First-principles data

formula & space group & system & functional & mean IS (vs. metallic Ir) [mm/s] \\
\hline
Sc5Ir4Ag & P4/mmm & 193Ir Mössbauer spectrum & r²SCAN & 1.25 \\
Y2CoIr4P3 & P-4m2 & 193Ir Mössbauer spectrum & r²SCAN & 0.08 \\
Ca2Ir4MgP3 & P-4m2, no. 115 & 193Ir Mössbauer parameters & r²SCAN & 0.14 \\
Ir7Rh & Fm-3m, no. 225 & 193Ir Mössbauer parameters & r²SCAN & 0.12 \\
CoGa5Ir6 & Immm, no. 71 & 193Ir Mössbauer parameters & r²SCAN & -1.13 \\
IrNi2 & Cm, no. 8 & 193Ir Mössbauer parameters & r²SCAN & 0.82 \\
Sr2Ir2In3Sn & Cm & 193Ir Mössbauer spectrum & r²SCAN & 0.16 \\
Ge2IrRhTa2 & Pm, no. 6 & 193Ir Mössbauer parameters & r²SCAN & 1.39 \\
AlFeGa2Ir2Zr3 & Cm, no. 8 & 193Ir Mössbauer parameters & r²SCAN & 1.28 \\
AuIr4Nb5 & P4/mmm, no. 123 & 193Ir Mössbauer parameters & r²SCAN & 1.11 \\
IrP3O9 & Cc & 193Ir Mössbauer spectrum & r²SCAN & -2.80 \\
CoIr3 & I4/mmm, no. 139 & 193Ir Mössbauer parameters & r²SCAN & 0.34 \\
Ba2GaGe4Ir4 & Cmcm, no. 63 & 193Ir Mössbauer parameters & r²SCAN & -0.29 \\
Ir3Mg2Sn & Cmmm, no. 65 & 193Ir Mössbauer parameters & r²SCAN & -0.85 \\
B2Ir5Y2 & R-3m, no. 166 & 193Ir Mössbauer parameters & r²SCAN & 0.34 \\
Sc4Ir3Ag & R-3m & 193Ir Mössbauer spectrum & r²SCAN & 1.55 \\